DFT results

Y2Ag3ScTe6 (C2/m, No. 12); r2SCAN+rVV10; mean electron mass 0.75 m_e
SrCaPdAu (Amm2, No. 38); r²SCAN; permittivity at 633 nm (ε1) -5.2; permittivity at 633 nm (ε2) 16
Ba4SnBi (I4_1/amd, No. 141); r²SCAN; net moment 0.16 μB/atom
La2AgZn6 (Fm-3m, No. 225); r²SCAN; electrons per atom (filled shells, La 5d) 3.1; band centre from the Fermi level (filled shells, La 5d) -1.57 eV; electrons per atom (filled shells, La 4f) 0.1; band centre from the Fermi level (filled shells, La 4f) -1.36 eV; electrons per atom (filled shells, Ag 4d) 9.8; band centre from the Fermi level (filled shells, Ag 4d) -5.00 eV